compound, system, method, remark, "FS segregation energy with the solute staying at the site exposed by cleavage, substitutional site in bulk Al as zero (negative = bound) [eV]"
F at the Σ3 (112)[1-10] symmetric tilt grain boundary in fcc Al, one solute atom per 0.78 nm², r²SCAN, not checked against measurements, -1.24